* Be-doped rock-salt MgO (4 Be replacing Mg in 16 formula units), (111) film in coherent epitaxy on VN, one quasi-random atomic arrangement of symmetry P1: PBEsol (remark: not checked against measurements; for one orientation of the dopants) strain-induced energy change ΔE from the zero-stress state 18.6 meV per formula unit, average in-plane stress σ_avg (> 0 for tension) -6.6 GPa, imposed biaxial strain (positive values are tensile) -2.41 %